Crystal; Symmetry; System; Functional; Remark; Enthalpy of formation [eV/atom]
InBGaAl2As5; R3m; -; DFT-r2SCAN; -; -0.27
Fe2Ni; Fm-3m; -; SevenNet-0 (machine-learned potential); -; 0.48
AgGaSSe; C2; C2 order; DFT-r2SCAN; doubtful: it includes the strain energy of another functional's geometry; -0.57
Pd6Ge2Si; P-62c; -; DFT (LDA); doubtful: it includes the strain energy of another functional's geometry; -0.59
BaTaS3; P63/mmc; -; DFT-PBEsol; -; -1.58
TiHf3O8; P-4m2; -; DFT-PBE; doubtful: it includes the strain energy of another functional's geometry; -3.38
Bi2PbTe4; -; 2D sheet; PET-OMat-S (machine-learned potential); -; -0.28
PbSiCSn; P3m1; -; DFT-PBEsol; -; 0.67
Ge2TeSe; Pmc21; -; rVV10; -; -0.15
Mo3Ta3C2N; P3; -; DFT-r2SCAN; -; -0.53
O3-sodium cobalt oxide; R-3m; -; DFT (LDA); -; -1.59
TmFe4C4; P42/nmc; -; DFT-PBE; -; 0.11
Cd2SO; P4/mmm; -; DFT-PBEsol; -; -0.63
NbTiN2; P4/mmm; -; RPBE; -; -1.39
Sc2MgO4; Fd-3m; -; DFT-PBE; -; -3.36
ZnCdLi2F6; R3; -; DFT-PBEsol; -; -2.50
CaMgFe4O8; Pmn21; -; PBE+U; -; -2.08
Hg5CdS6; Pm; -; PBE+D3(BJ); -; -0.42
Al2Ir; P4/mmm; -; revPBE; doubtful: it includes the strain energy of another functional's geometry; -0.64
Y2AlP3; P-6m2; -; DFT-PBEsol; -; -1.03
Ni3CoAl6; P3m1; -; DFT-r2SCAN; doubtful: it includes the strain energy of another functional's geometry; -0.59
ZnMgO2; P3m1; -; SevenNet-l3i5 (machine-learned potential); -; -2.04
Al3N2P; P3m1; -; DFT-PBE; -; -0.83
VTiHfN3; P3m1; -; AM05; -; -1.76
Rb2Sb2Co2O7; C2/m; -; PBE+U; -; -1.66
NbHfSrBaO6; F-43m; -; DFT-PBE; -; -3.04
half-Heusler PtMnSb; -; -; DFT (LDA); -; -0.13
HgCuNa; P-6m2; -; SevenNet-0 (machine-learned potential); -; 0.06
Cd2Ni3Pd3N2; P4mm; -; MACE-MPA-0 (machine-learned potential); doubtful: it relaxed to a cell whose proportions differ from the given one's by over 8%; 0.02
MoNbN2; Pmm2; -; DFT-PBEsol; -; -0.97
CoIn2Na3O6; C2/m; -; DFT-PBEsol; -; -1.56
Ni2YB2Si; I4/mmm; -; rSCAN; doubtful: it includes the strain energy of another functional's geometry; -0.17